First-principles data

With DD-r2SCAN, we obtain for N(i) in baddeleyite-type HfO2 (net spin 1 μB at charge -2 and 0 μB at charge -3) (remark: one charge is never the lowest (negative U); the same atoms are lower as another defect; the carrier changes its orbital on the way; the host also self-traps holes; such barriers missed their lab check, and real ones can be far lower) a Marcus capture barrier (hole capture at charge -3) of 0.39 eV.
With HISS, we obtain for Se(Si)–Se(Si) in diamond cubic Si (space group Fd-3m) (net spin 1 μB at charge +1 and 0 μB at charge 0) (remark: depends on the cell's size; such barriers missed their lab check, and real ones can be far lower) a Marcus capture barrier (electron capture at charge +1) of 0.23 eV.